{"formula": "AlAs4Ga2In", "sg": "I-4", "xc": "evGW0@r2SCAN", "calculated electronic band gap [eV]": 1.62}
{"formula": "N3WY", "sg": "R3c", "case": "uniaxial strain ∥ [11-20]: -1%", "xc": "DD-PBE0+SOC", "calculated electronic band gap [eV]": 1.94}
{"formula": "Al2Ga3N2Sb3", "sg": "I-4m2", "xc": "HSEsol", "calculated electronic band gap [eV]": 0.00}
{"formula": "K2LiNaS2", "sg": "C2", "xc": "HSE06", "calculated electronic band gap [eV]": 3.33}
{"formula": "Br4Ca2CdI2", "sg": "C2/m", "xc": "DD-RSH-CAM", "calculated electronic band gap [eV]": 5.00}
{"formula": "NbO6Sr2Ti", "sg": "I4/m", "case": "under uniaxial strain of +3% in the [110] direction, other dimensions fixed", "xc": "HSEsol", "calculated electronic band gap [eV]": 0.00}
{"formula": "chalcopyrite zinc silicon nitride", "xc": "PBEsol", "calculated electronic band gap [eV]": 3.23}
{"formula": "CuGa2LiS2Se2", "sg": "C2", "case": "(010)-plane biaxial strain: -2.4%", "xc": "PBEsol", "calculated electronic band gap [eV]": 1.25}
{"formula": "Cu2HfMgTe4", "sg": "I-42m", "xc": "PBE0", "calculated electronic band gap [eV]": 2.44}
{"formula": "CdSn4Te5", "sg": "I4/m", "xc": "LDA", "calculated electronic band gap [eV]": 0.00}
{"formula": "zinc-blende CdTe", "sg": "F-43m", "case": "+1% uniaxial strain along [001]", "experimental value": "unstrained CdTe (F-43m): band gap 1.49 eV (300 K)", "xc": "HSE06", "calculated electronic band gap [eV]": 1.49}
{"formula": "In2KSe4Ta", "sg": "I-42m", "xc": "r2SCAN+D3(BJ)", "calculated electronic band gap [eV]": 1.85}
{"formula": "Ba2La4O7S", "sg": "R3m", "case": "(0001)-plane biaxial strain: +1.5%", "xc": "DD-RSH-CAM", "calculated electronic band gap [eV]": 5.70}
{"formula": "STe3W2", "sg": "Cm", "xc": "DD-PBE0", "calculated electronic band gap [eV]": 0.66}
{"formula": "Cl6CsPbTl", "sg": "P312", "case": "(11-20) biaxial strain, ε∥ = +2%, ε⊥ = 0", "xc": "LDA", "remark": "doubtful: it relaxed to a cell whose proportions differ from the given one's by over 8%", "calculated electronic band gap [eV]": 1.79}
{"formula": "HfTi2S6", "sg": "P-31m", "case": "on the lattice of HfNb2S6", "xc": "HSE06+D3(BJ)", "calculated electronic band gap [eV]": 0.61}
{"formula": "InO2SY", "sg": "P4mm", "xc": "LDA", "calculated electronic band gap [eV]": 1.75}
{"formula": "NbMo5Pt2", "sg": "P-4m2", "xc": "r²SCAN", "calculated electronic band gap [eV]": 0.00}
{"formula": "AsLi2Rb", "sg": "Fm-3m", "xc": "r²SCAN", "calculated electronic band gap [eV]": 2.02}
{"formula": "Ca2Pd3Au", "sg": "R-3m", "xc": "WC", "calculated electronic band gap [eV]": 0.00}
{"formula": "K6O2S", "sg": "P-31m", "xc": "DD-r2SCANH+SOC", "calculated electronic band gap [eV]": 3.39}
{"formula": "NS", "sg": "P21/c", "case": "at 3 GPa", "xc": "HSE06+D3", "remark": "doubtful: a label or description may not fit the structure that was computed", "calculated electronic band gap [eV]": 2.81}
{"formula": "HgMg3S4", "sg": "P-43m", "case": "under 4 GPa", "xc": "DD-RSH-CAM", "calculated electronic band gap [eV]": 3.79}
{"formula": "GaTa", "sg": "Cmmm", "xc": "PBEsol", "calculated electronic band gap [eV]": 0.00}
{"formula": "Au5Pt3", "sg": "R-3m", "xc": "HISS", "calculated electronic band gap [eV]": 0.00}
{"formula": "Al2MgTe4", "sg": "I422", "xc": "TPSS", "calculated electronic band gap [eV]": 0.00}
{"formula": "AuBaLaTe3", "sg": "P21/m", "xc": "B1WC", "calculated electronic band gap [eV]": 1.14}
{"formula": "O6PdPtSr2", "sg": "P312", "xc": "DD-RSH-CAM", "calculated electronic band gap [eV]": 4.51}
{"formula": "Pt2RhSn", "sg": "P4/mmm", "case": "uniaxial strain ∥ [110]: -2.4%", "xc": "HSE06", "calculated electronic band gap [eV]": 0.00}
{"formula": "PdPtSe4", "sg": "P21/c", "case": "(001)-plane biaxial strain: +1.5%", "xc": "HSE06", "calculated electronic band gap [eV]": 0.77}
{"formula": "NaRbTe", "sg": "P4/nmm", "xc": "HSE06", "calculated electronic band gap [eV]": 2.73}
{"formula": "Ag2SiSn", "sg": "P4/mmm", "case": "on the lattice of Ag2GaSn", "xc": "r2SCAN+SOC", "calculated electronic band gap [eV]": 0.00}